First-principles data

1. methylated a-SiO$_{2}$ slab modeling SiOCH, bearing 2.8 Si-CH$_{3}$ groups and 1.4 OH groups per nm², reaction C3H9Si* + HNMe2 → C5H15NSi + H* (HNMe2 = dimethylamine) at a full inhibitor layer of (dimethylamino)trimethylsilane (bound by SiMe3(NMe2) + H* → SiC3H9* + C2H7N; 0.7 per nm²), 1.45 nm² cell, gas at 10 Pa: transition-state theory on HSE06-D3(BJ)//r2SCAN+rVV10 (remark: r2SCAN+rVV10 missed its lab check on layers' densities and losses; a higher saddle may lie on the way; one patch of a glass that a learned potential made; the slab may have a lower form) Arrhenius activation energy of the reaction from the adsorbed state (250 °C) 1.19 eV, log10 of the rate constant of the reaction from the adsorbed state in s⁻¹ (250 °C) -1.2, log10 of the reverse rate constant in s⁻¹ (250 °C) 6.5, log10 of the reaction probability per collision (250 °C) -14.1
2. clean (110) facet of W, reaction Ru(EtCp)2 → Ru(EtCp)* + EtCp* (Ru(EtCp)2 = bis(ethylcyclopentadienyl)ruthenium) at a full inhibitor layer of butanethiol (bound by BuSH → C4H9S* + ½ H2; 6.1 per nm²), 1.48 nm² cell, gas at 10 Pa: transition-state theory on optB88-vdW//r2SCAN+rVV10 (remark: not checked against measurements; from a constrained structure, not a true saddle; the inhibitors move aside, over an unknown barrier; with estimated vibrations) log10 of the rate constant of the reaction from the adsorbed state in s⁻¹ (250 °C) -89.8
3. clean TiN(100) surface, reaction [C4H9S]* + MoO2Cl2 → Cl* + [C4H9S]MoO2Cl at a full inhibitor layer of butanethiol (bound by BuSH → C4H9S* + ½ H2; 5.6 per nm²), 1.78 nm² cell, gas at 10 Pa: transition-state theory on rev-vdW-DF2//r2SCAN+rVV10 (remark: not checked against measurements; from a constrained structure, not a true saddle; the reference layer relaxed to a lower form; the top may be a constrained point on the way into the layer; with estimated vibrations) Arrhenius activation energy of the reaction from the adsorbed state (400 °C) 1.66 eV, log10 of the rate constant of the reaction from the adsorbed state in s⁻¹ (400 °C) -0.3, log10 of the reaction probability per collision (400 °C) -15.4
4. amorphous HfO2 with 6.7 OH per nm², reaction O-H* + Hf(NMe2)4 → O-Hf(NMe2)3* + HNMe2 (Hf(NMe2)4 = tetrakis(dimethylamido)hafnium) at a full inhibitor layer of phenylphosphonic acid (bound by PhPO3H2 + OH* → PC6H5O3* + H* + H2O; 3.3 per nm²), 1.19 nm² cell: ωB97M-V//r2SCAN+rVV10 (remark: not checked against measurements; a surface atom is drawn up, over an unknown barrier; one patch of a glass that a learned potential made) reaction energy (from the separated reactants to the adsorbed products) 0.53 eV, reaction energy (from the separated reactants to the separated products) 0.19 eV